{"formula": "HfZrTiSiO8", "sg": "P2", "xc": "PBE", "remark": "doubtful", "effective mass of electrons [m_0]": 1.09}
{"formula": "In2GeSiO7", "sg": "Cm", "xc": "PBE+D3", "effective mass of electrons [m_0]": 0.29}
{"formula": "Y4Ti3SnO14", "sg": "R-3m", "case": "[1-100]–[11-20] shear strain: +1.5%", "xc": "r²SCAN", "remark": "doubtful", "effective mass of electrons [m_0]": 1.65}
{"formula": "TiGeSi2N4O2", "sg": "P1", "case": "ε_[010] = +1%, uniaxial", "xc": "LDA", "remark": "doubtful", "effective mass of electrons [m_0]": 1.37}
{"formula": "SrPbHf2O6", "sg": "P4/mmm", "xc": "PBEsol", "remark": "doubtful", "effective mass of electrons [m_0]": 0.46}
{"formula": "LiCuCl2", "sg": "R-3m", "case": "at 12 GPa", "xc": "PBE", "effective mass of electrons [m_0]": 0.41}
{"formula": "YIn2BN4", "sg": "Cm", "case": "at 6 GPa", "xc": "AM05", "effective mass of electrons [m_0]": 0.27}
{"formula": "HgClI", "sg": "P-4m2", "xc": "PBE+D3(BJ)", "effective mass of electrons [m_0]": 0.19}
{"formula": "InAl2N3", "sg": "Cmc21", "xc": "PBE", "effective mass of electrons [m_0]": 0.25}
{"formula": "ZrTiO4", "sg": "P-4m2", "xc": "PBEsol", "remark": "doubtful", "effective mass of electrons [m_0]": 0.99}
{"formula": "GeBi2Sb2Te7", "sg": "P-3m1", "xc": "rev-vdW-DF2", "remark": "doubtful: the gap is so narrow that the bands may be inverted", "effective mass of electrons [m_0]": 0.10}
{"formula": "orthorhombic SiSe2", "case": "+1.5% biaxial strain parallel to (100)", "xc": "GLLB-SC", "effective mass of electrons [m_0]": 0.74}